Computed values

Crystal	Space group	System	Method	Remark	Result
intermetallic Ti$_5$Sn	Cmmm, orthorhombic	-	HSE06	-	incompressibility 123 GPa
C$_2$H$_4$Se$_2$	Pna2$_1$, orthorhombic	-	rVV10	-	conduction-band effective mass 2.02 mₑ
In$_2$AlP$_2$As	Cm, monoclinic	-	HSE06	-	calculated bandgap 1.73 eV
AgBiS (silver bismuth sulfide)	P1, triclinic	-	PBEsol	-	minimum optical phonon frequency ω$_{min}$ at the Γ point (imaginary modes negative) 33.47 cm⁻¹
Sc$_2$S$_3$ (scandium sulfide)	Fddd, orthorhombic	ε_[001] = +1.6%, uniaxial	HSE06	doubtful	conduction-band effective mass 0.46 mₑ
Na3Sr3Sb2Bi	P-62m	-	r²SCAN	-	second-order elastic constant C$_{13}$ 17.45 GPa; second-order elastic constant C$_{33}$ 67.99 GPa; second-order elastic constant C$_{44}$ 26.00 GPa; ν (Hill average) 0.197; polycrystalline longitudinal elastic wave velocity v$_l$ 3.732 km s⁻¹; v$_t$ (polycrystal) 2.292 km s⁻¹
InB$_4$N$_2$As$_3$	R3m, rhombohedral	-	vdW-DF3-opt2	-	electronic density of states near the Fermi level (within about 0.2 eV) 0.113 states/eV per atom
intermetallic Mg$_2$PtPd$_3$	Cmmm, orthorhombic	biaxially strained by +0.75% in the (001) plane	r²SCAN	-	calculated bandgap 0.00 eV
CsPbBr$_3$ (cesium lead bromide)	Cmcm, orthorhombic	[100] axis strained by +2%, remaining dimensions unchanged	N12	-	energy relative to the unstrained structure 0.948 meV atom⁻¹; longitudinal stress in uniaxial tension (+) or compression (−) 0.542 GPa
BaLuAgS$_3$ (barium lutetium silver sulfide)	Cmcm, orthorhombic	biaxially strained by -0.5% in the (001) plane	PBEsol	-	conduction-band effective mass 0.63 mₑ
C$_8$H$_{12}$N$_4$	P$\bar{1}$, triclinic	ε_[001] = -1.2%, uniaxial	HSE06+D3	-	calculated E$_g$^dir 4.908 eV
FePdS$_2$ (iron palladium sulfide)	P$\bar{6}$m2, hexagonal	lattice parameters set to VPdS$_2$ values	PBEsol	-	second-order elastic constant C$_{12}$ 50.65 GPa; second-order elastic constant C$_{13}$ 60.31 GPa; second-order elastic constant C$_{33}$ 306.3 GPa; second-order elastic constant C$_{44}$ 34.27 GPa; maximum local spin moment 1.730 μ_B; ν (Hill average) 0.296